Simulation summary

According to r²SCAN+rVV10, GaAlTe2 (P-6m2) has an elastic constant (C11) of 78.7 GPa, an elastic constant (C12) of 21.0 GPa, an elastic constant (C13) of 9.0 GPa, an elastic constant (C33) of 27.8 GPa and an elastic constant (C44) of 8.7 GPa.

At the HSE06 hybrid DFT level, lithium copper neptunium oxide (Li4CuNpO6) (C2, monoclinic) shows a computed least direct gap of 2.99 eV.

At the r2SCAN meta-GGA level, Na2HPO4 (P21, monoclinic) shows a nearest neighbours (H–O) of 1.03 Å, a nearest neighbours (P–O) of 1.51 Å and a nearest neighbours (Na–O) of 2.27 Å.

At the r²SCAN+U shifted to the HSE06 gap level, manganese uranium oxide (MnUO4) (Cmmm, orthorhombic) shows a computed onset above band gap of 0.06 eV, an onset of direct absorption at 10 per μm of 2.22 eV, a direct absorption at 589 nm of 5.2 per μm and an efficiency of an ideal solar cell 0.5 μm thick by direct absorption of 21.6 %.

At the r²SCAN+rVV10 level, BaLaCuTe2S (Cmcm, orthorhombic) shows a density of 5.89 g/cm³.

At the r2SCAN meta-GGA level, Gd2MgGeO6 (R-3, rhombohedral) shows a distance to the next conduction band of its spin of 0.00 eV, a hole mass of 2.3 m_e, a hole density of states mass of 7.9 m_e, an effective density of valence states at 300 K of 5.5e+20 per cm³ and a distance to the next valence band of its spin of 0.15 eV.

At the r2SCAN meta-GGA level, AgZn(SeO4)2 (C2/m, monoclinic) shows an electron mass (at 12° from the normal to the bc plane) of 2.6 m_e, an electron mass (along b) of 4.8 m_e and an electron mass (at 12° from c) of 5.8 m_e.

At the r²SCAN+rVV10 level, Al2SbP (I-42d) shows an electrons per atom (filled shells, Al 3p) of 1.8, an electrons per atom (filled shells, Sb 5s) of 1.4, a band centre from the valence band top (filled shells, Sb 5s) of -9.07 eV, an electrons per atom (filled shells, Sb 5p) of 3.7, a band centre from the valence band top (filled shells, Sb 5p) of -2.16 eV and an electrons per atom (filled shells, P 3p) of 4.0.

At the r2SCAN meta-GGA level, KAl(SO4)2 (C2/m, monoclinic) shows a quadrupole coupling size (Al) of 1.70 MHz, a highest NQR line (Al) of 0.481 MHz, a field gradient Vzz (S) of -3.19 ×10²¹ V/m², a field gradient's asymmetry (S) of 0.26, a quadrupole coupling size (S) of 5.35 MHz and a highest NQR line (S) of 2.70 MHz.

According to r2SCAN meta-GGA, bismuth oxide (BiO2) (I41/amd, tetragonal) (remark: metallic, and in good metals electrons carry most of the heat) has a bulk over shear modulus of 6.37, a longitudinal sound speed of 4.27 km/s, a transverse sound speed of 1.54 km/s, a mean sound speed of 1.75 km/s, a Debye temperature of 201 K and a minimum lattice thermal conductivity of 0.61 W/(m K).

At the r²SCAN+U level, CuFe(PO4)2 (R3, rhombohedral) shows a magnetisation of 0.083 T.

At the r2SCAN meta-GGA level, Sc3Co3Ga8 (Immm) shows an energy of formation of -0.46 eV/atom.